At the scalar-relativistic r²SCAN level, an isolated In⁰–W⁰ atom pair (lowest electronic state found, spin-unrestricted) shows a difference between the numbers of majority- and minority-spin electrons at 0.45 Å of 1, a difference between the numbers of majority- and minority-spin electrons at 0.5 Å of 1, a difference between the numbers of majority- and minority-spin electrons at 0.7 Å of 1, a difference between the numbers of majority- and minority-spin electrons at 0.8 Å of 1, a difference between the numbers of majority- and minority-spin electrons at 0.9 Å of 1 and a difference between the numbers of majority- and minority-spin electrons at 1 Å of 3.
According to scalar-relativistic MP2, a neutral Sr atom interacting with a second neutral Sr atom in vacuum (lowest electronic state found, spin-unrestricted) (remark: unlike r2SCAN's) has a difference between the numbers of majority- and minority-spin electrons at 3 Å of 2.
At the scalar-relativistic PBE0 level, an isolated pair of neutral Zr and Sn atoms (lowest electronic state found, spin-unrestricted) (remark: unlike r2SCAN's) shows a difference between the numbers of majority- and minority-spin electrons at 0.45 Å of 2 and a difference between the numbers of majority- and minority-spin electrons at 2.4 Å of 0.00.
At the scalar-relativistic r²SCAN level, an isolated P⁰–Br⁰ atom pair (lowest electronic state found, spin-unrestricted) shows a difference between the numbers of majority- and minority-spin electrons at 0.5 Å of 4, a difference between the numbers of majority- and minority-spin electrons at 0.6 Å of 4, a difference between the numbers of majority- and minority-spin electrons at 0.7 Å of 2, a difference between the numbers of majority- and minority-spin electrons at 0.8 Å of 2, a difference between the numbers of majority- and minority-spin electrons at 0.9 Å of 2 and a difference between the numbers of majority- and minority-spin electrons at 1 Å of 2.
At the scalar-relativistic CCSD(T) level, an isolated pair of neutral Kr and Cd atoms (lowest electronic state found, spin-unrestricted) (remark: unlike r2SCAN's) shows a difference between the numbers of majority- and minority-spin electrons at 0.45 Å of 2, a difference between the numbers of majority- and minority-spin electrons at 0.6 Å of 0.00 and a difference between the numbers of majority- and minority-spin electrons at 0.7 Å of 0.00.
At the scalar-relativistic r²SCAN level, an isolated pair of neutral K and Ir atoms (lowest electronic state found, spin-unrestricted) shows a difference between the numbers of majority- and minority-spin electrons at 1.3 Å of 0.00, a difference between the numbers of majority- and minority-spin electrons at 1.4 Å of 0.00, a difference between the numbers of majority- and minority-spin electrons at 1.5 Å of 0.00, a difference between the numbers of majority- and minority-spin electrons at 1.6 Å of 0.00, a difference between the numbers of majority- and minority-spin electrons at 1.8 Å of 0.00 and a difference between the numbers of majority- and minority-spin electrons at 2 Å of 2.
According to scalar-relativistic r²SCAN, an isolated pair of neutral Y and Au atoms (lowest electronic state found, spin-unrestricted) has a difference between the numbers of majority- and minority-spin electrons at 1.4 Å of 2, a difference between the numbers of majority- and minority-spin electrons at 1.5 Å of 2 and a difference between the numbers of majority- and minority-spin electrons at 1.6 Å of 2.
At the scalar-relativistic Hartree-Fock level, an isolated H⁰–Hf⁰ atom pair (lowest electronic state found, spin-unrestricted) (remark: unlike r2SCAN's) shows a difference between the numbers of majority- and minority-spin electrons at 0.07 Å of 5, a difference between the numbers of majority- and minority-spin electrons at 0.25 Å of 5, a difference between the numbers of majority- and minority-spin electrons at 0.3 Å of 5 and a difference between the numbers of majority- and minority-spin electrons at 0.35 Å of 5.
According to scalar-relativistic r²SCAN, an isolated pair of neutral Y and Ag atoms (lowest electronic state found, spin-unrestricted) has a difference between the numbers of majority- and minority-spin electrons at 1.5 Å of 2, a difference between the numbers of majority- and minority-spin electrons at 1.6 Å of 2 and a difference between the numbers of majority- and minority-spin electrons at 1.8 Å of 2.
According to scalar-relativistic Hartree-Fock, an isolated Kr⁰–Zr⁰ atom pair (lowest electronic state found, spin-unrestricted) (remark: unlike r2SCAN's) has a difference between the numbers of majority- and minority-spin electrons at 0.6 Å of 2, a difference between the numbers of majority- and minority-spin electrons at 0.7 Å of 2, a difference between the numbers of majority- and minority-spin electrons at 0.8 Å of 2, a difference between the numbers of majority- and minority-spin electrons at 0.9 Å of 2, a difference between the numbers of majority- and minority-spin electrons at 1 Å of 2 and a difference between the numbers of majority- and minority-spin electrons at 1.1 Å of 6.
At the scalar-relativistic r²SCAN level, an isolated pair of neutral Si and Zr atoms (lowest electronic state found, spin-unrestricted) shows a difference between the numbers of majority- and minority-spin electrons at 0.2 Å of 0.00, a difference between the numbers of majority- and minority-spin electrons at 0.25 Å of 0.00, a difference between the numbers of majority- and minority-spin electrons at 0.3 Å of 0.00, a difference between the numbers of majority- and minority-spin electrons at 0.35 Å of 0.00, a difference between the numbers of majority- and minority-spin electrons at 0.4 Å of 0.00 and a difference between the numbers of majority- and minority-spin electrons at 0.45 Å of 0.00.
According to scalar-relativistic r²SCAN, an isolated Sr⁰–Ru⁰ atom pair (lowest electronic state found, spin-unrestricted) has a difference between the numbers of majority- and minority-spin electrons at 1.1 Å of 0.00, a difference between the numbers of majority- and minority-spin electrons at 1.2 Å of 0.00, a difference between the numbers of majority- and minority-spin electrons at 1.3 Å of 0.00, a difference between the numbers of majority- and minority-spin electrons at 1.4 Å of 0.00, a difference between the numbers of majority- and minority-spin electrons at 1.5 Å of 0.00 and a difference between the numbers of majority- and minority-spin electrons at 1.6 Å of 0.00.
According to scalar-relativistic LDA, an isolated Co⁰–Ge⁰ atom pair (lowest electronic state found, spin-unrestricted) (remark: unlike r2SCAN's) has a difference between the numbers of majority- and minority-spin electrons at 1 Å of 1.
According to scalar-relativistic r²SCAN, an isolated S⁰–Sb⁰ atom pair (lowest electronic state found, spin-unrestricted) has a difference between the numbers of majority- and minority-spin electrons at 1.2 Å of 1, a difference between the numbers of majority- and minority-spin electrons at 1.3 Å of 1, a difference between the numbers of majority- and minority-spin electrons at 1.4 Å of 1, a difference between the numbers of majority- and minority-spin electrons at 1.5 Å of 1, a difference between the numbers of majority- and minority-spin electrons at 1.6 Å of 1 and a difference between the numbers of majority- and minority-spin electrons at 1.8 Å of 1.
At the scalar-relativistic LDA level, an isolated H⁰–Y⁰ atom pair (lowest electronic state found, spin-unrestricted) (remark: unlike r2SCAN's) shows a difference between the numbers of majority- and minority-spin electrons at 0.5 Å of 0.00.
At the scalar-relativistic r²SCAN level, an isolated Ar⁰–Hg⁰ atom pair (lowest electronic state found, spin-unrestricted) shows a difference between the numbers of majority- and minority-spin electrons at 2.2 Å of 0.00, a difference between the numbers of majority- and minority-spin electrons at 2.4 Å of 0.00, a difference between the numbers of majority- and minority-spin electrons at 2.6 Å of 0.00, a difference between the numbers of majority- and minority-spin electrons at 2.8 Å of 0.00, a difference between the numbers of majority- and minority-spin electrons at 3 Å of 0.00 and a difference between the numbers of majority- and minority-spin electrons at 3.25 Å of 0.00.
At the scalar-relativistic r²SCAN level, an isolated V⁰–Pt⁰ atom pair (lowest electronic state found, spin-unrestricted) shows a difference between the numbers of majority- and minority-spin electrons at 1.3 Å of 3, a difference between the numbers of majority- and minority-spin electrons at 1.4 Å of 3, a difference between the numbers of majority- and minority-spin electrons at 1.5 Å of 3, a difference between the numbers of majority- and minority-spin electrons at 1.6 Å of 3, a difference between the numbers of majority- and minority-spin electrons at 1.8 Å of 3 and a difference between the numbers of majority- and minority-spin electrons at 2 Å of 3.
According to scalar-relativistic Hartree-Fock, an isolated pair of neutral K and Mn atoms (lowest electronic state found, spin-unrestricted) (remark: unlike r2SCAN's) has a difference between the numbers of majority- and minority-spin electrons at 0.9 Å of 2, a difference between the numbers of majority- and minority-spin electrons at 1.2 Å of 4, a difference between the numbers of majority- and minority-spin electrons at 1.3 Å of 4, a difference between the numbers of majority- and minority-spin electrons at 1.4 Å of 4, a difference between the numbers of majority- and minority-spin electrons at 1.5 Å of 4 and a difference between the numbers of majority- and minority-spin electrons at 1.8 Å of 6.
According to scalar-relativistic r²SCAN, an isolated P⁰–Sc⁰ atom pair (lowest electronic state found, spin-unrestricted) has a difference between the numbers of majority- and minority-spin electrons at 0.45 Å of 2, a difference between the numbers of majority- and minority-spin electrons at 0.5 Å of 2, a difference between the numbers of majority- and minority-spin electrons at 0.6 Å of 2, a difference between the numbers of majority- and minority-spin electrons at 0.7 Å of 2, a difference between the numbers of majority- and minority-spin electrons at 0.8 Å of 6 and a difference between the numbers of majority- and minority-spin electrons at 0.9 Å of 2.
According to scalar-relativistic r²SCAN, an isolated Ne⁰–V⁰ atom pair (lowest electronic state found, spin-unrestricted) has a difference between the numbers of majority- and minority-spin electrons at 1.5 Å of 5, a difference between the numbers of majority- and minority-spin electrons at 1.6 Å of 5, a difference between the numbers of majority- and minority-spin electrons at 1.8 Å of 5, a difference between the numbers of majority- and minority-spin electrons at 2 Å of 5, a difference between the numbers of majority- and minority-spin electrons at 2.2 Å of 5 and a difference between the numbers of majority- and minority-spin electrons at 2.4 Å of 5.
According to scalar-relativistic r²SCAN, an isolated La⁰–Tl⁰ atom pair (lowest electronic state found, spin-unrestricted) has a difference between the numbers of majority- and minority-spin electrons at 0.9 Å of 4, a difference between the numbers of majority- and minority-spin electrons at 1.1 Å of 0.00, a difference between the numbers of majority- and minority-spin electrons at 1.2 Å of 0.00, a difference between the numbers of majority- and minority-spin electrons at 1.3 Å of 0.00, a difference between the numbers of majority- and minority-spin electrons at 1.4 Å of 0.00 and a difference between the numbers of majority- and minority-spin electrons at 1.5 Å of 0.00.
According to scalar-relativistic r²SCAN, an isolated He⁰–Cr⁰ atom pair (lowest electronic state found, spin-unrestricted) has a difference between the numbers of majority- and minority-spin electrons at 0.6 Å of 0.00, a difference between the numbers of majority- and minority-spin electrons at 0.7 Å of 4, a difference between the numbers of majority- and minority-spin electrons at 0.8 Å of 4, a difference between the numbers of majority- and minority-spin electrons at 0.9 Å of 4, a difference between the numbers of majority- and minority-spin electrons at 1 Å of 4 and a difference between the numbers of majority- and minority-spin electrons at 1.1 Å of 4.
At the scalar-relativistic r²SCAN level, an isolated pair of neutral O and Pb atoms (lowest electronic state found, spin-unrestricted) shows a difference between the numbers of majority- and minority-spin electrons at 0.5 Å of 2, a difference between the numbers of majority- and minority-spin electrons at 0.6 Å of 2, a difference between the numbers of majority- and minority-spin electrons at 0.7 Å of 2, a difference between the numbers of majority- and minority-spin electrons at 0.8 Å of 2, a difference between the numbers of majority- and minority-spin electrons at 0.9 Å of 2 and a difference between the numbers of majority- and minority-spin electrons at 1 Å of 2.
According to scalar-relativistic r²SCAN, an isolated H⁰–Mg⁰ atom pair (lowest electronic state found, spin-unrestricted) has a difference between the numbers of majority- and minority-spin electrons at 1.2 Å of 1, a difference between the numbers of majority- and minority-spin electrons at 1.3 Å of 1 and a difference between the numbers of majority- and minority-spin electrons at 1.4 Å of 1.